Computed values

Cd2PoSe [No. 122] | DFT (PBEsol) | elastic constant C44: 17.96 GPa | highest zone-centre vibration of the computed cell: 178.8 cm⁻¹ | Poisson's ratio (Hill average): 0.366 | longitudinal speed of sound in a polycrystal: 3.025 km/s | transverse speed of sound in a polycrystal: 1.391 km/s | elastic Debye temperature: 146.3 K
MgTe6Zn5 [No. 156] | PET-OMat-S (machine-learned potential) | elastic constant C44: 15.20 GPa | Poisson's ratio (Hill average): 0.301 | longitudinal speed of sound in a polycrystal: 3.576 km/s | transverse speed of sound in a polycrystal: 1.909 km/s | elastic Debye temperature: 203.5 K
In4AlPSb4 [R3m] | PET-MAD-S 1.6 (machine-learned potential) | elastic constant C44: 20.18 GPa | Poisson's ratio (Hill average): 0.293 | Vickers hardness (empirical estimate): 3.447 GPa | longitudinal speed of sound in a polycrystal: 3.861 km/s | transverse speed of sound in a polycrystal: 2.089 km/s | elastic Debye temperature: 218.9 K
As2Ga3InP2 [No. 115] | PET-OMAD-S (machine-learned potential) | elastic constant C44: 44.37 GPa | Poisson's ratio (Hill average): 0.282 | Vickers hardness (empirical estimate): 5.176 GPa | longitudinal speed of sound in a polycrystal: 4.793 km/s | transverse speed of sound in a polycrystal: 2.641 km/s | elastic Debye temperature: 309.8 K
NNbTa [No. 129] | MACE-MPA-0 (machine-learned potential) | elastic constant C44: 49.10 GPa | Poisson's ratio (Hill average): 0.388 | longitudinal speed of sound in a polycrystal: 5.772 km/s | transverse speed of sound in a polycrystal: 2.472 km/s | elastic Debye temperature: 352.3 K
As6In7P [No. 160] | PET-OMat-S (machine-learned potential) | elastic constant C44: 23.17 GPa | Poisson's ratio (Hill average): 0.272 | Vickers hardness (empirical estimate): 4.010 GPa | longitudinal speed of sound in a polycrystal: 4.032 km/s | transverse speed of sound in a polycrystal: 2.256 km/s | elastic Debye temperature: 242.8 K
AgCuAl2 [I-4m2] | PET-OMat-S (machine-learned potential) | elastic constant C44: 7.59 GPa | Poisson's ratio (Hill average): 0.424 | longitudinal speed of sound in a polycrystal: 4.172 km/s | transverse speed of sound in a polycrystal: 1.512 km/s | elastic Debye temperature: 206.3 K
CdHgTe4Zn2 [No. 82] | Stillinger-Weber (force field) | elastic constant C44: 23.09 GPa | Poisson's ratio (Hill average): 0.327 | longitudinal speed of sound in a polycrystal: 3.365 km/s | transverse speed of sound in a polycrystal: 1.706 km/s | elastic Debye temperature: 181.2 K